DFT results

Crystal; Space group; Method; Result
indium chromium oxide In2CrO6; #121; MACE-MPA-0 (machine-learned potential); "polycrystalline shear modulus in the Voigt-Reuss-Hill approximation 38.00 GPa; polycrystalline Young's modulus (Hill) 103.8 GPa; second-order elastic constant C11 170.0 GPa; second-order elastic constant C12 123.2 GPa; second-order elastic constant C13 96.79 GPa; second-order elastic constant C33 192.7 GPa"
strontium gallium oxide Sr3Ga2O6; #167; PBEsol; "polycrystalline shear modulus in the Voigt-Reuss-Hill approximation 26.72 GPa; polycrystalline Young's modulus (Hill) 71.40 GPa; second-order elastic constant C11 142.7 GPa; second-order elastic constant C12 85.56 GPa; second-order elastic constant C13 34.14 GPa"